DFT-PBEsol gives Ni₈C (space group C2/m, #12) a calculated band gap of 0.00 eV. DFT-r2SCAN predicts that Y₅Ir₃ (space group P4/ncc, #130) has a calculated band gap of 0.00 eV. DFT-HSE06 predicts that FrAt (space group Pm-3m, #221) has a calculated band gap of 3.50 eV. DFT-HSE06 predicts that SrPb6Cu2Se2S6 (space group P1) has a calculated band gap of 1.42 eV.